Simulation summary

r2SCAN+D3(BJ) gives monoclinic Ta4NbW (C2/m) ((010)-plane biaxial strain: -1.6%) a mean atomic volume of 17.1 Å³ per atom.
PET-OMat-S (machine-learned potential) predicts that tetragonal CaHgZn2Te4 (I-4) (remark: without LO-TO splitting) has a maximum zone-center phonon frequency (no LO-TO splitting) of 191 cm⁻¹.